Calculated properties

Cd4S3Se (Pm), neutral Se vacancy, 32-atom cell, from the pure elements / HSE06 / formation energy 2.93 eV
Pd2 Sn1 Y1 (Fm-3m), (110) facet, 9.5-Å-thick slab / r2SCAN / work function 3.40 eV
CaLa4N4 (I4/m) / WC / formation energy -1.43 eV/atom
C1 N2 Nb3 (P-62m), (10-10) facet, 4.4-Å-thick slab / N12 / density of states within about 0.2 eV of the Fermi level 0.808 states/eV per atom
As7 Ga1 In6 (P1), point defect Te_As (site 3 of 4), substitution level 1/14 / HSE06 / calculated widest gap near the Fermi level 0.275 eV / calculated gap between filled and empty levels 0.000 eV
MnFe7 (I4/mmm), (100) surface, 3.9 Å film / PBEsol (remark: doubtful) / net magnetic moment 1.69 μB/atom
Rh3 Ru1 (I4/mmm), (100) facet, 5.7-Å-thick slab / r2SCAN / surface energy 2.77 J/m2
Al1 Sr1 (Cmcm), point defect v_Al[0] (4-fold site), supercell of 32 atoms / r2SCAN / mean outward shift of the defect site's first shell of neighbours 0.089 Å / largest shift of a host atom 0.253 Å